Compound & Symmetry & Case & Functional & Remark & Result \\
\hline
Bi$_2$NiGaO$_6$ & R3, rhombohedral & - & r2SCAN+U & - & √⟨u²⟩ per Cartesian component for Bi at 0 K 0.030 Å; √⟨u²⟩ per Cartesian component for Ni at 0 K 0.039 Å; √⟨u²⟩ per Cartesian component for Ga at 0 K 0.037 Å; √⟨u²⟩ per Cartesian component for O at 0 K 0.057 Å \\
Ca$_2$NiIrO$_6$ & P2$_1$/c, monoclinic & - & r2SCAN+U and HSE06 & - & ε$_{inf}$ 6.30; ε$_{ion}$ 10.8; real part of the refractive index 2.51; optical anisotropy Δn 0.068; sub-bandgap reflectance 0.185; high-frequency polarizability α$_∞$ 17.3 Å³ per formula unit \\
KNd(SO4)2 & P-1 & - & r2SCAN & - & √⟨u²⟩ per Cartesian component for K at 298 K 0.131 Å; √⟨u²⟩ per Cartesian component for Nd at 298 K 0.101 Å; √⟨u²⟩ per Cartesian component for S at 298 K 0.090 Å; √⟨u²⟩ per Cartesian component for O at 298 K 0.120 Å \\
BaSr$_2$O$_3$ & P-3m1, trigonal & - & r2SCAN & - & mean linear CTE at 300 K 13.4 ppm/K; mean coefficient of linear thermal expansion from 300 to 1000 K 14.2 ppm/K; full-QHA average linear expansion coefficient α at 300 K 14.4 ppm/K; Gruneisen constant at 300 K 1.66; thermal pressure coefficient γ$_V$ at 300 K 3.4 MPa/K; ZPE-induced relative change in equilibrium volume 0.60 % of volume \\
BeGeP2 & I-42d & electrons & HSE06 with spin–orbit coupling & - & 900 K Seebeck coefficient when doped to 1e+18 carriers per cubic centimeter -631 uV/K; 900 K Seebeck coefficient when doped to 1e+19 carriers per cubic centimeter -434 uV/K; 900 K Seebeck coefficient when doped to 1e+20 carriers per cubic centimeter -249 uV/K; 900 K Seebeck coefficient when doped to 1e+21 carriers per cubic centimeter -114 uV/K \\
Si2SeS3 & Cm & electrons & HSE06 with spin–orbit coupling & - & 300 K Seebeck coefficient when doped to 1e+18 carriers per cubic centimeter -536 uV/K; 300 K Seebeck coefficient when doped to 1e+19 carriers per cubic centimeter -338 uV/K; 300 K Seebeck coefficient when doped to 1e+20 carriers per cubic centimeter -152 uV/K; 300 K Seebeck coefficient when doped to 1e+21 carriers per cubic centimeter -38 uV/K \\
wurtz-stannite Ag$_2$CdGeS$_4$ & - & - & r2SCAN with spin–orbit coupling & The undoped crystal's own electrons and holes change the coefficient by 10 μV/K or more up to 10¹⁸ per cm³ at 900 K, and the second set's often at heavier doping and lower temperature too. Those values hang on the gap, and on giving electrons and holes the same relaxation time. r2SCAN usually makes a gap too narrow. HSE06 gives these bands a gap of 1.75 eV & undoped thermopower at 600 K with ∇T along a -436 uV/K; undoped thermopower at 900 K with ∇T along a -314 uV/K; intrinsic Seebeck coefficient along the b axis at 600 K -800 uV/K; intrinsic Seebeck coefficient along the b axis at 900 K -548 uV/K; Seebeck coefficient S$_c$ of the undoped material at 600 K -806 uV/K; Seebeck coefficient S$_c$ of the undoped material at 900 K -545 uV/K \\
Mg$_5$MnSb$_4$ & P3m1, trigonal & at a temperature of 300 K & r2SCAN+rVV10 & - & ω at 50% κ$_{ph}$ accumulation (100 nm grains) 50 cm⁻¹; ω at 90% κ$_{ph}$ accumulation (100 nm grains) 97 cm⁻¹ \\
ZnPd2PtO6 & Cmmm & - & r2SCAN with spin–orbit coupling & The undoped crystal's own electrons and holes change the coefficient by 10 μV/K or more up to 10²⁰ per cm³ at 300 K, up to 10²¹ at 600 K and up to 10²¹ at 900 K, and the second set's often at heavier doping and lower temperature too. Those values hang on the overlap, and on giving electrons and holes the same relaxation time. r2SCAN can close a real gap. HSE06 gives these bands a gap of 0.11 eV & thermoelectric power of the undoped crystal at 300 K with density-of-states scattering 26 uV/K; thermoelectric power of the undoped crystal at 600 K with density-of-states scattering 134 uV/K; thermoelectric power of the undoped crystal at 900 K with density-of-states scattering 171 uV/K \\
Rb2In2As2O & C2/m & - & r2SCAN+rVV10 & - & √⟨u²⟩ per Cartesian component for Rb at 298 K 0.137 Å; √⟨u²⟩ per Cartesian component for In at 298 K 0.104 Å; √⟨u²⟩ per Cartesian component for As at 298 K 0.109 Å; √⟨u²⟩ per Cartesian component for O at 298 K 0.149 Å \\
BaAgNbS4 & P21/m & electrons & HSE06 with spin–orbit coupling & - & 900 K Seebeck coefficient when doped to 1e+18 carriers per cubic centimeter -816 uV/K; 900 K Seebeck coefficient when doped to 1e+19 carriers per cubic centimeter -617 uV/K; 900 K Seebeck coefficient when doped to 1e+20 carriers per cubic centimeter -419 uV/K; 900 K Seebeck coefficient when doped to 1e+21 carriers per cubic centimeter -219 uV/K \\
Cu$_6$TaNbTe$_8$ & P-4m2, tetragonal & - & r2SCAN+rVV10 and r2SCAN & - & wavenumber of the most intense infrared band 264 cm⁻¹; I$_{IR}$ of the strongest band 60.1 km/mol; sum of IR intensities 232 km/mol; wavenumber of the highest-lying longitudinal polar phonon 267 cm⁻¹ \\
CdO & F-43m, cubic & electron carriers & r2SCAN with spin–orbit coupling & The undoped crystal's own electrons and holes change the coefficient by 10 μV/K or more up to 10¹⁸ per cm³ at 300 K, up to 10¹⁹ at 600 K and up to 10¹⁹ at 900 K, and the second set's often at heavier doping and lower temperature too. Those values hang on the gap, and on giving electrons and holes the same relaxation time. r2SCAN usually makes a gap too narrow. HSE06 gives these bands a gap of 0.97 eV & 900 K Seebeck coefficient when doped to 1e+18 carriers per cubic centimeter -69 uV/K; 900 K Seebeck coefficient when doped to 1e+19 carriers per cubic centimeter -81 uV/K \\
VPS$_4$ & C2/m, monoclinic & - & r2SCAN+rVV10 & - & minimum P–S interatomic distance 2.03 Å; minimum V–S interatomic distance 2.39 Å \\
PrBO$_3$ & Pnma, orthorhombic & electron carriers & r2SCAN with spin–orbit coupling & - & 900 K Seebeck coefficient when doped to 1e+18 carriers per cubic centimeter -776 uV/K; 900 K Seebeck coefficient when doped to 1e+19 carriers per cubic centimeter -578 uV/K; 900 K Seebeck coefficient when doped to 1e+20 carriers per cubic centimeter -380 uV/K; 900 K Seebeck coefficient when doped to 1e+21 carriers per cubic centimeter -184 uV/K \\
La$_{12}$Ni$_6$Si & Im-3, cubic & - & r2SCAN & - & SC transition temperature (mu star = 0.10) 7.6 K; SC transition temperature (mu star = 0.16) 5.8 K \\
Ni3Ti-type TiPd$_3$ & - & - & r2SCAN & without LO-TO splitting & highest optical phonon frequency at Γ 238 cm⁻¹ \\
InGa$_2$N$_3$ & Cmc2$_1$, orthorhombic & electron carriers & r2SCAN with spin–orbit coupling & - & peak τ-scaled power factor σS²/τ at 300 K 1.5 ×10¹⁰ W/(m K² s); peak τ-scaled power factor σS²/τ at 600 K 4.0 ×10¹⁰ W/(m K² s); peak τ-scaled power factor σS²/τ at 900 K 7.2 ×10¹⁰ W/(m K² s) \\
half-Heusler ScNiSb & F-43m & - & r2SCAN & - & temperature coefficient of the valence band edge at 300 K (fixed lattice) 0.07 meV/K; zero-point renormalization of the valence band maximum at fixed lattice parameters 13 meV; VBM renormalization at 300 K without thermal expansion 26 meV \\
galaxite (MnAl$_2$O$_4$) & - & at a temperature of 300 K & r2SCAN+U & - & median mean free path of heat-carrying phonons 58 nm; median v$_g$ of heat-carrying phonons 4.1 km s⁻¹; median lifetime of the phonons responsible for heat conduction 11 ps \\
Ca$_3$MoN$_4$ & Pmn2$_1$, orthorhombic & - & r2SCAN & signs depend on the cell's orientation & nonlinear optical coefficient d$_{33}$ -4.62 pm/V; nonlinear optical coefficient d$_{31}$ 3.42 pm/V; nonlinear optical coefficient d$_{32}$ 1.93 pm/V \\
MgZrBi & P4/nmm & - & PBEsol with spin–orbit coupling & - & resistivity ρ$_a$ at T = 300 K 11 micro-ohm cm; c-axis resistivity at 300 K 230 micro-ohm cm \\
Nb$_3$AsTe$_3$ & P6$_3$/m, hexagonal & - & PBEsol with spin–orbit coupling & - & median phonon energy weighted by contribution to the resistivity at 77 K 13 meV \\
wurtzite-stannite Cu$_2$CdSiS$_4$ & - & Cd 3d5/2 core electrons & HSE06 & - & BE relative to the VBM 402.44 eV \\
MgTi$_2$O$_5$ & P2$_1$, monoclinic & - & r2SCAN & - & wavenumber of the highest-lying longitudinal polar phonon 897 cm⁻¹ \\
BaIn & Cmcm & - & r2SCAN & - & ħω_p 2.0 eV; root mean square electron velocity on the Fermi surface 0.45 ×10⁶ m/s; spin-summed Fermi-level DOS 0.27 per eV per atom; electron-phonon coupling strength 0.27; electron–phonon transport coupling constant λ$_{tr}$ 0.26; phonon energy at which the cumulative transport electron-phonon coupling reaches half its total 8.5 meV \\
SrHfGeO$_5$ & C2/c, monoclinic & holes & HSE06 with spin–orbit coupling & - & 600 K Seebeck coefficient when doped to 1e+18 carriers per cubic centimeter 741 uV/K; 600 K Seebeck coefficient when doped to 1e+19 carriers per cubic centimeter 543 uV/K; 600 K Seebeck coefficient when doped to 1e+20 carriers per cubic centimeter 345 uV/K; 600 K Seebeck coefficient when doped to 1e+21 carriers per cubic centimeter 148 uV/K \\
Li$_2$Sn(OH)$_6$·2H$_2$O & P2$_1$/c, monoclinic & electron carriers & r2SCAN with spin–orbit coupling & - & 300 K Seebeck coefficient when doped to 1e+18 carriers per cubic centimeter -409 uV/K; 300 K Seebeck coefficient when doped to 1e+19 carriers per cubic centimeter -218 uV/K; 300 K Seebeck coefficient when doped to 1e+20 carriers per cubic centimeter -71 uV/K \\
CaB2S3O13 & P21/m & holes & r2SCAN with spin–orbit coupling & The holes are so heavy that they may hop rather than move in bands, which the calculation assumes & 300 K Seebeck coefficient when doped to 1e+18 carriers per cubic centimeter 748 uV/K; 300 K Seebeck coefficient when doped to 1e+19 carriers per cubic centimeter 550 uV/K; 300 K Seebeck coefficient when doped to 1e+20 carriers per cubic centimeter 352 uV/K; 300 K Seebeck coefficient when doped to 1e+21 carriers per cubic centimeter 157 uV/K \\
MgHgS2 & P3m1 & - & r2SCAN & - & elastic constant C$_{11}$ 82.7 GPa; elastic constant C$_{12}$ 50.3 GPa; elastic constant C$_{13}$ 42.2 GPa; elastic constant C$_{33}$ 94.1 GPa; elastic constant C$_{44}$ 14.3 GPa; elastic constant C$_{14}$ -0.1 GPa \\
BaGe$_4$O$_9$ & P321, trigonal & at a temperature of 600 K & r2SCAN & - & median v$_g$ of heat-carrying phonons along the direction of lowest κ 1.8 km s⁻¹; median lifetime of heat-carrying phonons along the direction of lowest thermal conductivity 7.2 ps \\
TaN & I4$_1$md, tetragonal & - & r2SCAN & - & E$_{nonpolar}$ − E$_{polar}$ 472 meV/atom \\